| Crystal | Space group | System | Functional | Result |
|---|---|---|---|---|
| wurtzite GaN | P63mc | As on N's site next to Be on Ga's site, charge 0, spin 1/2, about Cs symmetry, nucleus: Ga with 3 N at 1.92 to 1.94 Å and 1 As at 2.30 Å, 2.3 Å from the atom with the most spin, mean of 2 alike | HSE06 | ⁶⁹Ga quadrupolar coupling constant CQ 10.5 MHz; quadrupole asymmetry parameter 0.68; ∫(ρ↑ − ρ↓) dV over the atom's Voronoi cell 0.018 electrons; PAW-sphere s spin population of the atom -0.002 electrons; p-orbital spin population in the atom's PAW sphere 0.004 electrons; d-orbital spin population in the atom's PAW sphere 0.006 electrons |
| β-Ga2O3 | - | Hf_{Ga}-Ca_{Ga} associate, charge +1, spin 1/2, on the Ga site with 6 O at a mean 2.00 Å and the Ga site with 6 O at a mean 2.00 Å, about C1 symmetry, nucleus: Ga with 6 O at 1.94 to 2.08 Å, 4.35 Å from the atom with the most spin | r2SCAN on HSE06 geometries | ⁶⁹Ga quadrupolar coupling constant CQ 11.7 MHz; ∫(ρ↑ − ρ↓) dV over the atom's Voronoi cell 0.000 electrons |